Relaxed structures from a DFT study of P on W's site at the ⟨100⟩ edge dislocation in W (Im-3m)

They can include metastable forms and reference structures, such as a clean host or a free molecule. Learned potentials proposed many of the starting structures, and made any amorphous part.

The defect in the dipole's cell (PW587), relaxed in PBEsol with the first 380 atoms held:
588
Lattice="33.445 0 0 0.0809 31.2054 2.2307 0 0 8.9226" pbc="T T T"
W 2.45 0.112 2.232
W 15.821 0.064 2.232
W 5.795 0.27 2.232
W 12.425 0.322 2.232
W 9.115 0.389 2.233
W 24.232 1.835 2.231
W 20.968 1.888 2.232
W 27.504 1.912 2.231
W 30.802 2.045 2.232
W 17.658 2.068 2.232
W 0.664 2.185 2.232
W 3.999 2.333 2.232
W 14.274 2.309 2.232
W 7.396 2.539 2.232
W 10.779 2.627 2.232
W 22.636 4.068 2.231
W 25.859 4.076 2.231
W 19.402 4.161 2.232
W 29.096 4.163 2.231
W 16.137 4.323 2.232
W 32.348 4.284 2.231
W 2.171 4.414 2.232
W 12.809 4.541 2.233
W 5.481 4.56 2.232
W 8.957 4.834 2.232
W 21.084 6.326 2.231
W 24.266 6.288 2.231
W 27.449 6.329 2.231
W 17.896 6.437 2.232
W 30.641 6.422 2.231
W 0.392 6.541 2.232
W 14.69 6.59 2.232
W 3.595 6.667 2.232
W 11.393 6.681 2.233
W 6.807 6.814 2.232
W 22.718 8.534 2.231
W 25.854 8.534 2.232
W 19.59 8.608 2.232
W 28.993 8.598 2.231
W 16.487 8.743 2.232
W 32.126 8.707 2.232
W 1.792 8.837 2.232
W 13.454 8.913 2.232
W 4.85 8.987 2.232
W 7.802 9.185 2.233
W 10.563 9.183 2.232
W 21.205 10.814 2.231
W 24.3 10.77 2.231
W 27.401 10.803 2.231
W 18.135 10.932 2.232
W 30.495 10.9 2.231
W 0.12 11.032 2.232
W 15.109 11.109 2.232
W 3.159 11.185 2.232
W 12.132 11.34 2.232
W 6.156 11.366 2.233
W 9.147 11.52 2.232
W 31.969 13.237 2.232
W 1.557 13.392 2.232
W 13.679 13.516 2.232
W 4.576 13.559 2.232
W 7.603 13.698 2.233
W 10.657 13.694 2.232
W 33.437 15.603 2.232
W 3.022 15.76 2.233
W 6.063 15.893 2.233
W 9.124 15.944 2.233
W 12.184 15.875 2.233
W 1.46 17.969 2.232
W 4.512 18.101 2.233
W 7.584 18.179 2.233
W 10.661 18.172 2.233
W 2.935 20.306 2.233
W 6.028 20.403 2.233
W 9.13 20.437 2.233
W 1.303 22.499 2.233
W 4.436 22.608 2.233
W 7.576 22.673 2.232
W 10.712 22.672 2.233
W 2.789 24.784 2.233
W 5.981 24.877 2.233
W 9.164 24.918 2.233
W 1.082 26.922 2.233
W 4.334 27.044 2.233
W 7.571 27.131 2.233
W 10.794 27.138 2.233
W 32.765 29.021 2.232
W 2.628 29.161 2.232
W 5.926 29.295 2.233
W 12.462 29.318 2.232
W 9.198 29.371 2.233
W 30.98 31.095 2.232
W 0.782 0.036 4.463
W 4.119 0.189 4.463
W 14.101 0.205 4.463
W 7.46 0.346 4.463
W 10.766 0.388 4.463
W 22.601 1.844 4.462
W 25.863 1.861 4.462
W 19.317 1.969 4.462
W 29.15 1.976 4.462
W 32.454 2.115 4.462
W 15.971 2.182 4.463
W 2.324 2.257 4.463
W 5.684 2.424 4.463
W 12.457 2.529 4.462
W 9.075 2.605 4.463
W 21.022 4.102 4.462
W 24.245 4.059 4.462
W 27.475 4.113 4.462
W 17.77 4.238 4.462
W 30.719 4.221 4.462
W 0.532 4.348 4.462
W 14.488 4.428 4.463
W 3.808 4.481 4.462
W 7.179 4.674 4.463
W 10.594 4.912 4.462
W 22.674 6.297 4.462
W 25.855 6.3 4.462
W 19.489 6.374 4.462
W 29.042 6.37 4.462
W 16.29 6.512 4.463
W 32.237 6.48 4.462
W 1.988 6.603 4.462
W 5.187 6.731 4.463
W 13.061 6.655 4.463
W 8.479 6.904 4.462
W 24.284 8.525 4.462
W 21.151 8.563 4.462
W 27.423 8.559 4.462
W 30.56 8.65 4.462
W 18.032 8.67 4.462
W 0.24 8.77 4.463
W 14.951 8.826 4.463
W 3.329 8.908 4.463
W 11.968 9.009 4.462
W 6.335 9.067 4.464
W 9.197 9.36 4.463
W 22.75 10.782 4.462
W 25.85 10.777 4.462
W 28.95 10.845 4.462
W 19.666 10.865 4.462
W 16.614 11.014 4.463
W 32.033 10.962 4.462
W 1.644 11.107 4.463
W 13.614 11.212 4.463
W 4.661 11.273 4.463
W 7.637 11.475 4.463
W 10.658 11.481 4.463
W 30.446 13.166 4.462
W 0.043 13.313 4.463
W 15.179 13.408 4.463
W 3.068 13.475 4.463
W 6.085 13.639 4.463
W 12.176 13.619 4.463
W 9.13 13.722 4.463
W 31.923 15.524 4.463
W 1.507 15.683 4.463
W 4.54 15.831 4.463
W 7.59 15.933 4.464
W 10.656 15.926 4.463
W 33.387 17.894 4.463
W 2.984 18.04 4.463
W 12.194 18.133 4.463
W 6.046 18.15 4.464
W 9.123 18.187 4.464
W 1.396 20.244 4.463
W 4.48 20.361 4.463
W 7.579 20.429 4.463
W 10.68 20.424 4.464
W 2.869 22.557 4.463
W 6.007 22.647 4.463
W 9.146 22.681 4.463
W 1.193 24.726 4.463
W 4.387 24.836 4.464
W 7.574 24.906 4.463
W 10.756 24.91 4.463
W 32.898 26.858 4.463
W 2.711 26.986 4.463
W 5.955 27.093 4.463
W 9.185 27.148 4.463
W 12.408 27.104 4.463
W 31.105 28.95 4.463
W 0.975 29.091 4.463
W 4.28 29.231 4.463
W 14.113 29.237 4.463
W 7.566 29.345 4.463
W 10.829 29.363 4.463
W 29.31 31.017 4.463
W 32.647 31.17 4.463
W 2.45 0.112 6.693
W 15.821 0.064 6.694
W 5.795 0.27 6.694
W 12.425 0.322 6.694
W 9.115 0.389 6.694
W 24.232 1.835 6.693
W 20.968 1.888 6.693
W 27.504 1.912 6.693
W 30.802 2.045 6.693
W 17.658 2.068 6.693
W 0.664 2.185 6.693
W 3.999 2.333 6.693
W 14.274 2.309 6.694
W 7.396 2.539 6.694
W 10.779 2.627 6.694
W 22.636 4.068 6.693
W 25.859 4.076 6.693
W 19.402 4.161 6.693
W 29.096 4.163 6.693
W 16.137 4.323 6.693
W 32.348 4.284 6.693
W 2.171 4.414 6.693
W 12.809 4.541 6.694
W 5.481 4.56 6.694
W 8.957 4.834 6.694
W 21.084 6.326 6.693
W 24.266 6.288 6.693
W 27.449 6.329 6.693
W 17.896 6.437 6.693
W 30.641 6.422 6.693
W 0.392 6.541 6.693
W 14.69 6.59 6.693
W 3.595 6.667 6.693
W 11.393 6.681 6.694
W 6.807 6.814 6.693
W 22.718 8.534 6.693
W 25.854 8.534 6.693
W 19.59 8.608 6.693
W 28.993 8.598 6.693
W 16.487 8.743 6.693
W 32.126 8.707 6.693
W 1.792 8.837 6.693
W 13.454 8.913 6.693
W 4.85 8.987 6.694
W 7.802 9.185 6.694
W 10.563 9.183 6.694
W 21.205 10.814 6.693
W 24.3 10.77 6.692
W 27.401 10.803 6.693
W 18.135 10.932 6.693
W 30.495 10.9 6.693
W 0.12 11.032 6.693
W 15.109 11.109 6.693
W 3.159 11.185 6.693
W 12.132 11.34 6.693
W 6.156 11.366 6.694
W 9.147 11.52 6.694
W 31.969 13.237 6.693
W 1.557 13.392 6.693
W 13.679 13.516 6.694
W 4.576 13.559 6.694
W 7.603 13.698 6.694
W 10.657 13.694 6.694
W 33.437 15.603 6.694
W 3.022 15.76 6.694
W 6.063 15.893 6.694
W 9.124 15.944 6.694
W 12.184 15.875 6.694
W 1.46 17.969 6.694
W 4.512 18.101 6.694
W 7.584 18.179 6.694
W 10.661 18.172 6.694
W 2.935 20.306 6.694
W 6.028 20.403 6.694
W 9.13 20.437 6.694
W 1.303 22.499 6.694
W 4.436 22.608 6.694
W 7.576 22.673 6.694
W 10.712 22.672 6.694
W 2.789 24.784 6.694
W 5.981 24.877 6.694
W 9.164 24.918 6.694
W 1.082 26.922 6.694
W 4.334 27.044 6.694
W 7.571 27.131 6.694
W 10.794 27.138 6.694
W 32.765 29.021 6.693
W 2.628 29.161 6.694
W 5.926 29.295 6.694
W 12.462 29.318 6.694
W 9.198 29.371 6.694
W 30.98 31.095 6.693
W 0.782 0.036 8.924
W 4.119 0.189 8.924
W 14.101 0.205 8.925
W 7.46 0.346 8.925
W 10.766 0.388 8.925
W 22.601 1.844 8.924
W 25.863 1.861 8.924
W 19.317 1.969 8.924
W 29.15 1.976 8.924
W 32.454 2.115 8.924
W 15.971 2.182 8.924
W 2.324 2.257 8.924
W 5.684 2.424 8.925
W 12.457 2.529 8.924
W 9.075 2.605 8.925
W 21.022 4.102 8.924
W 24.245 4.059 8.924
W 27.475 4.113 8.924
W 17.77 4.238 8.924
W 30.719 4.221 8.924
W 0.532 4.348 8.924
W 14.488 4.428 8.925
W 3.808 4.481 8.924
W 7.179 4.674 8.924
W 10.594 4.912 8.924
W 22.674 6.297 8.924
W 25.855 6.3 8.924
W 19.489 6.374 8.924
W 29.042 6.37 8.923
W 16.29 6.512 8.924
W 32.237 6.48 8.924
W 1.988 6.603 8.924
W 5.187 6.731 8.925
W 13.061 6.655 8.925
W 8.479 6.904 8.924
W 24.284 8.525 8.924
W 21.151 8.563 8.924
W 27.423 8.559 8.924
W 30.56 8.65 8.924
W 18.032 8.67 8.924
W 0.24 8.77 8.924
W 14.951 8.826 8.924
W 3.329 8.908 8.924
W 11.968 9.009 8.924
W 6.335 9.067 8.925
W 9.196 9.36 8.925
W 22.75 10.782 8.924
W 25.85 10.777 8.924
W 28.95 10.845 8.924
W 19.666 10.865 8.924
W 16.614 11.014 8.925
W 32.033 10.962 8.924
W 1.644 11.107 8.925
W 13.614 11.212 8.924
W 4.661 11.273 8.925
W 7.637 11.475 8.925
W 10.658 11.481 8.925
W 30.446 13.166 8.924
W 0.043 13.313 8.925
W 15.179 13.408 8.924
W 3.068 13.475 8.924
W 6.085 13.639 8.925
W 12.176 13.619 8.925
W 9.13 13.722 8.925
W 31.923 15.524 8.924
W 1.507 15.683 8.924
W 4.54 15.831 8.924
W 7.59 15.933 8.924
W 10.656 15.926 8.924
W 33.387 17.894 8.923
W 2.984 18.04 8.924
W 12.194 18.133 8.924
W 6.046 18.15 8.924
W 9.123 18.187 8.924
W 1.396 20.244 8.924
W 4.48 20.361 8.924
W 7.579 20.429 8.924
W 10.68 20.424 8.924
W 2.869 22.557 8.924
W 6.007 22.647 8.924
W 9.146 22.681 8.924
W 1.193 24.726 8.924
W 4.387 24.836 8.924
W 7.574 24.906 8.924
W 10.756 24.91 8.924
W 32.898 26.858 8.924
W 2.711 26.986 8.924
W 5.955 27.093 8.924
W 9.185 27.148 8.924
W 12.408 27.104 8.924
W 31.105 28.95 8.924
W 0.975 29.091 8.924
W 4.28 29.231 8.924
W 14.113 29.237 8.924
W 7.566 29.345 8.924
W 10.829 29.363 8.924
W 29.31 31.017 8.923
W 32.647 31.17 8.924
W 22.773 13.034 2.231
W 25.85 13.032 2.231
W 19.711 13.129 2.232
W 28.917 13.112 2.231
W 16.681 13.301 2.232
W 21.248 15.322 2.231
W 24.312 15.263 2.231
W 27.367 15.328 2.231
W 18.217 15.492 2.232
W 30.406 15.456 2.231
W 15.206 15.7 2.232
W 22.774 17.505 2.231
W 25.816 17.538 2.231
W 19.75 17.669 2.231
W 28.838 17.671 2.231
W 31.864 17.822 2.232
W 16.747 17.896 2.232
W 13.72 18.074 2.232
W 24.249 19.724 2.231
W 21.319 19.849 2.232
W 27.226 19.894 2.231
W 30.242 20.036 2.232
W 18.329 20.08 2.232
W 33.299 20.177 2.232
W 15.3 20.275 2.232
W 12.227 20.395 2.232
P 22.8 21.875 2.231
W 25.488 22.116 2.23
W 28.516 22.241 2.232
W 20.031 22.261 2.232
W 31.615 22.372 2.232
W 16.974 22.457 2.232
W 13.851 22.601 2.232
W 22.136 24.284 2.232
W 26.603 24.435 2.232
W 29.828 24.541 2.232
W 18.772 24.594 2.232
W 33.034 24.663 2.232
W 15.557 24.769 2.232
W 12.353 24.882 2.232
W 24.203 26.272 2.231
W 20.784 26.566 2.232
W 27.978 26.655 2.232
W 31.259 26.79 2.232
W 17.345 26.868 2.232
W 14.044 27.044 2.232
W 22.623 28.623 2.232
W 25.993 28.634 2.231
W 19.21 28.867 2.232
W 29.439 28.878 2.232
W 15.788 29.13 2.232
W 24.312 30.81 2.231
W 20.998 30.904 2.232
W 27.624 30.927 2.232
W 17.617 31.13 2.232
W 24.128 21.946 4.407
W 21.457 22.084 4.437
W 24.312 13.02 4.461
W 21.238 13.069 4.462
W 27.386 13.063 4.462
W 18.191 13.205 4.462
W 22.778 15.275 4.461
W 25.843 15.285 4.46
W 19.728 15.395 4.46
W 28.888 15.389 4.461
W 16.712 15.598 4.462
W 13.699 15.797 4.463
W 24.304 17.487 4.462
W 21.25 17.56 4.463
W 27.332 17.599 4.459
W 30.352 17.746 4.462
W 18.248 17.785 4.461
W 15.237 17.994 4.462
W 22.772 19.679 4.49
W 25.752 19.79 4.461
W 19.808 19.957 4.463
W 28.739 19.959 4.46
W 31.771 20.107 4.462
W 16.815 20.189 4.461
W 13.765 20.344 4.463
W 27.026 22.173 4.454
W 30.07 22.306 4.461
W 18.491 22.363 4.458
W 33.18 22.437 4.462
W 15.409 22.539 4.46
W 12.283 22.647 4.462
W 24.941 24.414 4.476
W 20.414 24.475 4.457
W 28.228 24.484 4.463
W 31.436 24.601 4.463
W 17.172 24.69 4.462
W 13.953 24.835 4.463
W 22.555 26.402 4.464
W 26.301 26.57 4.462
W 19.029 26.749 4.457
W 29.629 26.728 4.463
W 15.686 26.965 4.461
W 24.319 28.569 4.458
W 20.936 28.721 4.458
W 27.757 28.79 4.461
W 17.49 29.009 4.462
W 22.66 30.835 4.462
W 25.963 30.848 4.463
W 19.319 31.009 4.461
W 22.773 13.033 6.693
W 25.85 13.032 6.693
W 19.711 13.128 6.693
W 28.918 13.111 6.692
W 16.681 13.3 6.693
W 21.248 15.323 6.692
W 24.311 15.266 6.693
W 27.368 15.329 6.692
W 18.216 15.49 6.693
W 30.405 15.456 6.693
W 15.208 15.7 6.693
W 22.775 17.506 6.693
W 25.824 17.529 6.692
W 19.741 17.662 6.693
W 28.842 17.67 6.693
W 31.865 17.821 6.693
W 16.744 17.896 6.693
W 13.72 18.074 6.693
W 24.284 19.698 6.693
W 21.274 19.806 6.693
W 27.245 19.877 6.692
W 30.25 20.034 6.693
W 18.316 20.085 6.693
W 33.302 20.177 6.693
W 15.295 20.275 6.693
W 12.226 20.395 6.693
W 22.833 21.909 6.692
W 25.568 22.074 6.692
W 28.541 22.237 6.693
W 19.983 22.267 6.693
W 31.62 22.371 6.693
W 16.956 22.459 6.693
W 13.848 22.602 6.694
W 22.051 24.389 6.693
W 26.599 24.429 6.693
W 29.826 24.54 6.693
W 18.775 24.602 6.693
W 33.034 24.664 6.694
W 15.556 24.77 6.693
W 12.353 24.882 6.693
W 24.203 26.303 6.692
W 20.718 26.615 6.693
W 27.975 26.655 6.693
W 31.26 26.791 6.694
W 17.335 26.872 6.693
W 14.042 27.045 6.693
W 22.619 28.627 6.693
W 25.992 28.631 6.692
W 19.196 28.878 6.693
W 29.438 28.878 6.693
W 15.789 29.131 6.694
W 24.312 30.81 6.693
W 20.996 30.904 6.693
W 27.624 30.927 6.693
W 17.613 31.133 6.693
W 24.312 13.02 8.924
W 21.238 13.069 8.924
W 27.386 13.063 8.923
W 18.191 13.205 8.924
W 22.778 15.275 8.924
W 25.843 15.285 8.925
W 19.728 15.395 8.925
W 28.888 15.389 8.924
W 16.712 15.598 8.924
W 13.698 15.798 8.924
W 24.304 17.487 8.923
W 21.25 17.56 8.922
W 27.332 17.599 8.925
W 30.352 17.746 8.924
W 18.248 17.785 8.925
W 15.237 17.994 8.925
W 22.772 19.68 8.895
W 25.753 19.79 8.924
W 19.808 19.957 8.923
W 28.739 19.959 8.925
W 31.771 20.106 8.924
W 16.815 20.189 8.925
W 13.765 20.344 8.924
W 21.459 22.083 8.949
W 27.027 22.173 8.931
W 30.07 22.306 8.925
W 18.492 22.364 8.927
W 33.181 22.437 8.925
W 15.409 22.539 8.927
W 12.283 22.647 8.924
W 24.941 24.416 8.912
W 20.415 24.475 8.929
W 28.228 24.484 8.923
W 31.436 24.601 8.923
W 17.172 24.69 8.924
W 13.954 24.835 8.924
W 22.556 26.402 8.923
W 26.301 26.571 8.924
W 19.029 26.749 8.93
W 29.629 26.728 8.924
W 15.686 26.965 8.925
W 24.319 28.569 8.927
W 20.936 28.721 8.929
W 27.757 28.79 8.924
W 17.49 29.009 8.925
W 22.66 30.835 8.924
W 25.963 30.848 8.923
W 19.319 31.009 8.925
W 24.129 21.948 8.976
